LAK ΔSCF on r2SCAN geometries predicts that an In atom (with a share of the trapped electrons; neighbours O at 2.10, 2.14, 2.27, 2.28 and 2.35 Å; nearest metal Ga at 3.02 Å; 2.06 Å from the defect) at an O vacancy (charge 0; the missing O was bonded to 2 In and 1 Ga; nearest metals In at 1.7 Å, In at 2.1 Å, Ga at 2.4 Å, Ga at 3.1 Å and Ga at 3.4 Å) in amorphous InGaZnO4 generated with a cooling rate of 270 K/ps (remark: not checked against measurements; a learned potential made the glass; the structure isn't a minimum in HSE06) has an In 3d binding energy relative to the average for indium in the defect-free film of -0.23 eV.